Relaxed structures from a DFT study of monolayer PtSe2 on a polar monolayer of CuBiP2Se6; √3×√3 on 1×1 cells, rotated by 30°, the polar layer strained to fit

They can include metastable forms, forms that only their symmetry keeps from distorting, and reference structures, such as a clean host or a free molecule. Many lattices were held, and may come from another functional.

A free-standing sheet (1 Bi, 1 Cu, 2 P and 6 Se atoms), relaxed in r2SCAN+rVV10:
10
Lattice="5.5307 -3.1932 0 5.5307 3.1932 0 0 0 18" pbc="T T F"
Se 5.209 -1.135 7.176
Se 1.943 -0.75 7.176
Se 3.909 1.886 7.176
P 0 0 7.783
Bi 7.374 0 8.676
P 0 0 10.068
Cu 3.687 0 10.302
Se 7.26 -2.052 10.825
Se 9.209 0.927 10.825
Se 5.655 1.125 10.825

A free-standing sheet (1 Bi, 1 Cu, 2 P and 6 Se atoms), relaxed in rev-vdW-DF2:
10
Lattice="5.5691 -3.2153 0 5.5691 3.2153 0 0 0 18" pbc="T T F"
Se 5.203 -1.125 7.175
Se 1.993 -0.728 7.175
Se 3.942 1.853 7.175
P 0 0 7.755
Bi 7.426 0 8.65
P 0 0 10.057
Cu 3.713 0 10.32
Se 7.311 -2.038 10.827
Se 9.248 0.92 10.827
Se 5.717 1.118 10.827

A free-standing sheet (1 Bi, 1 Cu, 2 P, 3 Pt and 12 Se atoms), loosely relaxed in rev-vdW-DF2:
19
Lattice="5.5691 -3.2153 0 5.5691 3.2153 0 0 0 24" pbc="T T F"
Se 5.8 -1.367 6.997
Se 9.422 -0.724 6.997
Se 7.055 2.091 6.997
P 7.426 0 7.572
Bi 3.713 0 8.464
P 7.426 0 9.876
Cu 0 0 10.197
Se 3.59 -2.029 10.657
Se 5.531 0.908 10.657
Se 2.017 1.121 10.657
Se 3.721 -2.145 14.332
Se 1.851 1.065 14.332
Se 5.566 1.08 14.332
Pt 0 0 15.672
Pt 3.713 0 15.662
Pt 7.426 0 15.656
Se 5.572 -1.065 16.994
Se 9.275 -1.073 16.994
Se 7.43 2.138 16.994

A free-standing sheet (1 Bi, 1 Cu, 2 P, 3 Pt and 12 Se atoms), loosely relaxed in rev-vdW-DF2:
19
Lattice="5.5691 -3.2153 0 5.5691 3.2153 0 0 0 24" pbc="T T F"
Se 5.796 -1.362 7.293
Se 9.42 -0.73 7.293
Se 7.061 2.092 7.293
P 7.426 0 7.871
Bi 3.713 0 8.77
P 7.426 0 10.178
Cu 0 0 10.436
Se 3.604 -2.04 10.953
Se 5.534 0.926 10.953
Se 2 1.114 10.953
Se 1.852 -1.067 14.039
Se 5.568 -1.078 14.039
Se 3.719 2.145 14.039
Pt 3.713 -2.143 15.37
Pt 1.856 1.071 15.37
Pt 5.569 1.072 15.37
Se 0 0 16.701
Se 3.713 0 16.703
Se 7.426 0 16.705

A free-standing sheet (1 Bi, 1 Cu, 2 P, 3 Pt and 12 Se atoms), loosely relaxed in rev-vdW-DF2:
19
Lattice="5.5691 -3.2153 0 5.5691 3.2153 0 0 0 24" pbc="T T F"
Se 5.798 -1.364 7.336
Se 9.421 -0.727 7.336
Se 7.058 2.092 7.336
P 7.426 0 7.914
Bi 3.713 0 8.807
P 7.426 0 10.22
Cu 0 0 10.468
Se 3.607 -2.04 10.991
Se 5.532 0.928 10.991
Se 1.999 1.112 10.991
Se 1.845 -1.06 13.997
Se 5.565 -1.088 13.997
Se 3.729 2.148 13.997
Pt 0 0 15.341
Pt 3.713 0 15.318
Pt 7.426 0 15.31
Se 7.434 -2.134 16.658
Se 5.573 1.06 16.658
Se 9.269 1.074 16.658

A free-standing sheet (1 Bi, 1 Cu, 2 P, 3 Pt and 12 Se atoms), loosely relaxed in rev-vdW-DF2:
19
Lattice="5.5691 -3.2153 0 5.5691 3.2153 0 0 0 24" pbc="T T F"
Se 5.803 -1.368 7.267
Se 9.422 -0.721 7.267
Se 7.052 2.089 7.267
P 7.426 0 7.844
Bi 3.713 0 8.722
P 7.426 0 10.146
Cu 0 0 10.627
Se 3.577 -2.01 10.934
Se 5.521 0.887 10.934
Se 2.04 1.123 10.934
Se 0 0 14.042
Se 3.713 0 14.05
Se 7.426 0 14.05
Pt 3.712 -2.144 15.377
Pt 1.856 1.072 15.377
Pt 5.57 1.072 15.377
Se 5.57 -1.07 16.709
Se 9.28 -1.072 16.709
Se 7.427 2.142 16.709

A free-standing sheet (1 Bi, 1 Cu, 2 P, 3 Pt and 12 Se atoms), loosely relaxed in rev-vdW-DF2:
19
Lattice="5.5691 -3.2153 0 5.5691 3.2153 0 0 0 24" pbc="T T F"
Se 5.798 -1.365 7
Se 9.422 -0.727 7
Se 7.057 2.092 7
P 7.426 0 7.573
Bi 3.713 0 8.473
P 7.426 0 9.878
Cu 0 0 10.18
Se 3.592 -2.033 10.661
Se 5.534 0.912 10.661
Se 2.013 1.122 10.661
Se 3.715 -2.144 14.33
Se 1.855 1.07 14.33
Se 5.568 1.074 14.33
Pt 1.856 -1.072 15.662
Pt 5.569 -1.072 15.662
Pt 3.713 2.144 15.662
Se 0 0 16.992
Se 3.713 0 16.993
Se 7.426 0 16.994

A free-standing sheet (1 Bi, 1 Cu, 2 P, 3 Pt and 12 Se atoms), relaxed in r2SCAN+rVV10:
19
Lattice="5.5308 -3.1932 0 5.5308 3.1932 0 0 0 24" pbc="T T F"
Se 5.754 -1.31 7.25
Se 9.318 -0.748 7.25
Se 7.05 2.058 7.25
P 7.374 0 7.856
Bi 3.687 0 8.739
P 7.374 0 10.144
Cu 0 0 10.536
Se 3.557 -2.031 10.914
Se 5.511 0.903 10.914
Se 1.993 1.128 10.914
Se 0 0 14.074
Se 3.687 0 14.083
Se 7.374 0 14.084
Pt 1.844 -1.065 15.403
Pt 5.531 -1.064 15.403
Pt 3.687 2.129 15.403
Se 7.376 -2.127 16.733
Se 5.531 1.063 16.733
Se 9.216 1.065 16.733

A free-standing sheet (1 Bi, 1 Cu, 2 P, 3 Pt and 12 Se atoms), loosely relaxed in rev-vdW-DF2:
19
Lattice="5.5691 -3.2153 0 5.5691 3.2153 0 0 0 24" pbc="T T F"
Se 3.857 -2.099 7.311
Se 1.823 0.925 7.311
Se 5.458 1.174 7.311
Cu 7.426 0 7.837
P 3.713 0 8.077
Bi 0 0 9.487
P 3.713 0 10.387
Se 8.925 -1.12 10.979
Se 5.706 -0.739 10.979
Se 7.645 1.858 10.979
Se 7.409 -2.15 14.012
Se 5.572 1.09 14.012
Se 9.296 1.061 14.012
Pt 3.713 0 15.323
Pt 7.426 0 15.33
Pt 0 0 15.355
Se 1.869 -1.076 16.672
Se 5.566 -1.058 16.672
Se 3.702 2.134 16.672

A free-standing sheet (1 Bi, 1 Cu, 2 P, 3 Pt and 12 Se atoms), loosely relaxed in rev-vdW-DF2:
19
Lattice="5.5691 -3.2153 0 5.5691 3.2153 0 0 0 24" pbc="T T F"
Se 3.861 -2.099 6.982
Se 1.821 0.921 6.982
Se 5.456 1.178 6.982
Cu 7.426 0 7.492
P 3.713 0 7.749
Bi 0 0 9.16
P 3.713 0 10.053
Se 8.914 -1.127 10.639
Se 5.706 -0.725 10.639
Se 7.657 1.852 10.639
Se 1.855 -1.072 14.354
Se 5.57 -1.073 14.354
Se 3.714 2.145 14.354
Pt 3.712 -2.143 15.686
Pt 1.857 1.072 15.686
Pt 5.569 1.071 15.686
Se 0 0 17.016
Se 3.713 0 17.018
Se 7.426 0 17.017

A free-standing sheet (1 Bi, 1 Cu, 2 P, 3 Pt and 12 Se atoms), loosely relaxed in rev-vdW-DF2:
19
Lattice="5.5691 -3.2153 0 5.5691 3.2153 0 0 0 24" pbc="T T F"
Se 3.861 -2.1 7.244
Se 1.82 0.922 7.244
Se 5.457 1.178 7.244
Cu 7.426 0 7.76
P 3.713 0 8.009
Bi 0 0 9.424
P 3.713 0 10.311
Se 8.912 -1.125 10.904
Se 5.708 -0.725 10.904
Se 7.657 1.85 10.904
Se 0 0 14.077
Se 3.713 0 14.096
Se 7.426 0 14.096
Pt 1.855 -1.071 15.419
Pt 5.569 -1.073 15.419
Pt 3.714 2.144 15.419
Se 3.713 -2.142 16.753
Se 1.858 1.071 16.753
Se 5.568 1.071 16.753

A free-standing sheet (1 Bi, 1 Cu, 2 P, 3 Pt and 12 Se atoms), loosely relaxed in rev-vdW-DF2:
19
Lattice="5.5691 -3.2153 0 5.5691 3.2153 0 0 0 24" pbc="T T F"
Se 3.861 -2.099 6.976
Se 1.821 0.921 6.976
Se 5.456 1.178 6.976
Cu 7.426 0 7.486
P 3.713 0 7.743
Bi 0 0 9.153
P 3.713 0 10.047
Se 8.913 -1.127 10.632
Se 5.706 -0.725 10.632
Se 7.657 1.852 10.632
Se 5.571 -1.074 14.362
Se 9.283 -1.069 14.362
Se 7.423 2.143 14.362
Pt 0 0 15.696
Pt 3.713 0 15.689
Pt 7.426 0 15.695
Se 3.713 -2.141 17.024
Se 1.858 1.071 17.024
Se 5.567 1.07 17.024

A free-standing sheet (1 Bi, 1 Cu, 2 P, 3 Pt and 12 Se atoms), loosely relaxed in rev-vdW-DF2:
19
Lattice="5.5691 -3.2153 0 5.5691 3.2153 0 0 0 24" pbc="T T F"
Se 3.86 -2.101 7.297
Se 1.82 0.923 7.297
Se 5.458 1.178 7.297
Cu 7.426 0 7.818
P 3.713 0 8.059
Bi 0 0 9.48
P 3.713 0 10.361
Se 8.914 -1.124 10.962
Se 5.708 -0.727 10.962
Se 7.655 1.851 10.962
Se 0 0 14.016
Se 3.713 0 14.04
Se 7.426 0 14.04
Pt 3.715 -2.143 15.356
Pt 1.855 1.07 15.356
Pt 5.568 1.074 15.356
Se 1.858 -1.071 16.692
Se 5.568 -1.071 16.692
Se 3.712 2.142 16.692

A free-standing sheet (1 Bi, 1 Cu, 2 P, 3 Pt and 12 Se atoms), relaxed in r2SCAN+rVV10:
19
Lattice="5.5308 -3.1932 0 5.5308 3.1932 0 0 0 24" pbc="T T F"
Se 3.807 -2.068 7.244
Se 1.836 0.931 7.244
Se 5.419 1.138 7.244
Cu 7.374 0 7.786
P 3.687 0 7.999
Bi 0 0 9.391
P 3.687 0 10.289
Se 8.904 -1.132 10.901
Se 5.629 -0.759 10.901
Se 7.59 1.891 10.901
Se 7.37 -2.13 14.095
Se 5.532 1.069 14.095
Se 9.221 1.061 14.095
Pt 1.844 -1.065 15.421
Pt 5.531 -1.064 15.421
Pt 3.686 2.129 15.421
Se 0 0 16.746
Se 7.374 0 16.748
Se 3.687 0 16.75

A free-standing sheet (1 Bi, 1 Cu, 2 P, 3 Pt and 12 Se atoms), relaxed in rev-vdW-DF2:
19
Lattice="5.5691 -3.2153 0 5.5691 3.2153 0 0 0 24" pbc="T T F"
Se 5.8 -1.365 7.304
Se 9.421 -0.725 7.304
Se 7.056 2.09 7.304
P 7.426 0 7.882
Bi 3.713 0 8.763
P 7.426 0 10.185
Cu 0 0 10.684
Se 3.576 -2.011 10.977
Se 5.522 0.887 10.977
Se 2.04 1.123 10.977
Se 0 0 13.995
Se 3.713 0 14.006
Se 7.426 0 14.007
Pt 5.57 -1.071 15.329
Pt 9.281 -1.071 15.329
Pt 7.426 2.143 15.329
Se 3.711 -2.143 16.664
Se 1.858 1.073 16.664
Se 5.57 1.07 16.664

A free-standing sheet (1 Bi, 1 Cu, 2 P, 3 Pt and 12 Se atoms), relaxed in rev-vdW-DF2:
19
Lattice="5.5691 -3.2153 0 5.5691 3.2153 0 0 0 24" pbc="T T F"
Se 3.856 -2.097 7.284
Se 1.825 0.925 7.284
Se 5.458 1.172 7.284
Cu 7.426 0 7.81
P 3.713 0 8.052
Bi 0 0 9.458
P 3.713 0 10.36
Se 8.929 -1.121 10.953
Se 5.703 -0.742 10.953
Se 7.644 1.862 10.953
Se 7.42 -2.146 14.038
Se 5.57 1.078 14.038
Se 9.287 1.068 14.038
Pt 1.857 -1.073 15.369
Pt 5.57 -1.07 15.369
Pt 3.711 2.143 15.369
Se 0 0 16.698
Se 3.713 0 16.703
Se 7.426 0 16.701

A free-standing sheet (1 Bi, 1 Cu, 2 P and 6 Se atoms), relaxed in optB86b-vdW:
10
Lattice="5.5646 -3.2127 0 5.5646 3.2127 0 0 0 18" pbc="T T F"
Se 5.198 -1.122 7.179
Se 1.994 -0.728 7.179
Se 3.937 1.85 7.179
P 0 0 7.756
Bi 7.419 0 8.657
P 0 0 10.055
Cu 3.71 0 10.275
Se 7.31 -2.041 10.823
Se 9.242 0.926 10.823
Se 5.706 1.116 10.823

A free-standing sheet (1 Bi, 1 Cu, 2 P, 3 Pt and 12 Se atoms), relaxed in optB86b-vdW:
19
Lattice="5.5646 -3.2127 0 5.5646 3.2127 0 0 0 24" pbc="T T F"
Se 5.793 -1.366 7.303
Se 9.415 -0.725 7.303
Se 7.05 2.091 7.303
P 7.419 0 7.877
Bi 3.71 0 8.765
P 7.419 0 10.177
Cu 0 0 10.623
Se 3.578 -2.014 10.968
Se 5.519 0.893 10.968
Se 2.032 1.121 10.968
Se 0 0 13.996
Se 3.71 0 14.008
Se 7.419 0 14.008
Pt 5.565 -1.071 15.331
Pt 9.274 -1.07 15.331
Pt 7.419 2.141 15.331
Se 7.421 -2.14 16.666
Se 5.565 1.069 16.666
Se 9.272 1.071 16.666

A free-standing sheet (1 Bi, 1 Cu, 2 P, 3 Pt and 12 Se atoms), relaxed in optB86b-vdW:
19
Lattice="5.5646 -3.2127 0 5.5646 3.2127 0 0 0 24" pbc="T T F"
Se 3.846 -2.097 7.287
Se 1.826 0.931 7.287
Se 5.458 1.166 7.287
Cu 7.419 0 7.855
P 3.71 0 8.054
Bi 0 0 9.45
P 3.71 0 10.358
Se 8.921 -1.117 10.948
Se 5.701 -0.742 10.948
Se 7.636 1.859 10.948
Se 7.414 -2.144 14.033
Se 5.565 1.077 14.033
Se 9.279 1.067 14.033
Pt 1.856 -1.072 15.365
Pt 5.565 -1.07 15.365
Pt 3.708 2.142 15.365
Se 0 0 16.695
Se 3.71 0 16.7
Se 7.419 0 16.698
